crystal	case	functional	remark	result
a-InGaZnO4 (cooling rate 270 K/ps)	Ga atom (bonded to 4 O at 1.80 to 1.88 Å), defect-free, quenched sample 8	LAK on r²SCAN geometries	such values missed their lab check; a learned potential made the glass	C_Q (e²qQ/h) of ⁷¹Ga -16.3 MHz
Si-N bond scission by aqueous HF in Si(OH)3-NHSiH3 (a model cluster for Si3N4)	3 further explicit waters, etchant at 1 mol/L, associative path	ωB97M-V/SMD//B3LYP-D4	this method missed its lab check; ωB97M-V's Si-N barriers are far below those from measured etch rates	Gibbs free energy barrier at 25 °C (largest rise from the reactants or any preceding minimum) 46.3 kJ mol⁻¹; base-10 logarithm of the per-bond Eyring rate in s⁻¹ at 25 °C and an etchant concentration of 1 mol L⁻¹ 4.7; log k2 (Eyring, per bond, k2 in M⁻¹ s⁻¹, 25 °C, infinite dilution) 4.7
amorphous SiO2 with 4.1 OH per nm²	reaction O-H* + MoCp2H2 → O-MoH2(C5H5)* + CpH (MoCp2H2 = bis(cyclopentadienyl)dihydridomolybdenum), 1.45 nm² cell, gas at 10 Pa	transition-state theory on r²SCAN+rVV10	this method missed its lab check on sticking probabilities; one patch of a glass that a learned potential made; the adsorbed and transition states count from slightly different forms of the surface; the product can fall back, so it assumes a further step that takes 1 s; the reference surface relaxed to a lower form; the slab has a lower form; with estimated vibrations	log10(net TOF / s⁻¹) at 150 °C, without competing reactions -7.6; log10(net TOF / s⁻¹) at 250 °C, without competing reactions -8.1; log10(net TOF / s⁻¹) at 350 °C, without competing reactions -6.7; log10(net TOF / s⁻¹) at 450 °C, without competing reactions -5.4
2H-MoS2 (P63/mmc) with As on 2.08% of the S sites (7.7×10²⁰ cm⁻³)	bulk layered crystal, periodic array of neutral dopants, at the undoped r2SCAN+rVV10 lattice, no spin-orbit coupling	r²SCAN on r²SCAN+rVV10 geometries	not checked against measurements	rigid-band EV − EF of the undoped host at the same hole density 0.382 eV; rigid-band density of states at the Fermi level of the undoped host at the same hole concentration 3.4e+21 per eV per cm³